Calculated properties

Compound & Space group & System & Functional & Remark & Result \\
\hline
OH-terminated m-HfO$_2$(001) (7.6 bridging OH nm⁻²) & - & - & PBEsol ΔSCF on r²SCAN+rVV10 geometries & its lab check passed, but had no case like this; its calibration, in a metal, may not carry over & core-level Hf 4f7/2 binding energy (interior line, about 5 Å deep, from the vacuum level, calibrated to one measured line) 21.00 eV \\
6-atom Au nanocluster on the CH$_3$-capped Si(111) surface, one CH$_3$ per top Si atom & - & most stable configuration found, no reaction with the surface & HSE06+D3(BJ)//r²SCAN+rVV10 & the same calculation in r2SCAN+rVV10 missed its lab check & binding energy per atom against free atoms (positive if bound) 2.05 eV; energy to split into adsorbed clusters of 4 and 2 atoms 2.46 eV \\
amorphous Al$_2$O$_3$ with 7.2×10¹⁴ F atoms/cm² & - & reaction Al* + 3 F* + 2 SiCl4(g) → Al vacancy + AlFCl2(g) + 2 SiFCl3(g) at a top Al atom (originally bonded to 2 O and 2 F), surface unit cell of 1.11 nm² & r²SCAN+rVV10 & this method missed its lab check on which materials etch; one patch of a glass that a learned potential made; the surface is metastable, as it has a lower form & overall reaction energy per atom removed 2.67 eV \\
bare Ru(0001) & - & C atom (bonded to H, O and C, and to 2 Ru of the surface) of intact adsorbed butanal, coverage 0.99 per nm² & RPBE ΔSCF on r²SCAN+rVV10 geometries & not checked against measurements & core-level C 1s binding-energy shift (relative to C bonded to H, O and C in gaseous butanal, after adding the adsorbate-free surface's work function) -3.03 eV \\
ZrN & Fm-3m & C migration by the interstitial mechanism, at rest C takes a site of N and pushes that atom out & PBEsol + harmonic transition-state theory on rescaled r²SCAN geometries and vibrations & not checked against measurements; most of the impurity would be trapped at vacancies, so a measured diffusivity would be lower & log10 of the diffusivity in m²/s (100 °C) -36.3; log10 of the diffusivity in m²/s (400 °C) -23.2; log10 of the diffusivity in m²/s (800 °C) -17.1; activation energy of diffusion (Arrhenius slope at 400 °C) 2.18 eV; log10 of the diffusion prefactor D0 in m²/s (400 °C) -6.8 \\
amorphous InGaZnO4 & - & In atom (bonded to 6 O; 3.86 Å from the defect) at an O vacancy holding one H (charge -1; as H on metal; the missing O was bonded to 1 In, 1 Ga and 1 Zn; nearest metals Zn at 2.0 Å, In at 2.1 Å, Ga at 2.2 Å, Ga at 2.6 Å and Ga at 2.9 Å) & HSE06 on r²SCAN geometries & such values missed their lab check, which had only other elements; a learned potential made the glass; it may ionize in a larger cell; metals trap two of the electrons, and in HSE06 such forms are almost never as stable as charge +1 & quadrupole coupling C_Q of ¹¹⁵In 199 MHz \\
dissociation of BF$_3$ into BF$_2$ and F in the gas phase & - & - & PBE0-D3(BJ)//ωB97X-D3(BJ) & not checked against measurements & bond dissociation energy at 0 K 7.11 eV \\
amorphous In-Zn oxide (In:Zn = 1:3) & - & Zn atom (bonded to 4 O at 1.93 to 1.98 Å) (the lower in coupling of 2 such), defect-free, quenched sample 2 & r²SCAN with semicore states & such values missed their lab check; a learned potential made the glass & quadrupole coupling C_Q of ⁶⁷Zn -12.3 MHz \\